Measurements on unstrained PbO (phase not stated) find a band gap of 2.0 eV (indirect). At the N12 level, PbO (Fm-3m) (on the lattice of BaO) (remark: doubtful: the gap is so narrow that the bands may be crossed or inverted) shows a theoretical band gap of 0.10 eV.
At the WC level, HfW3O8 (C222) shows a theoretical band gap of 0.00 eV.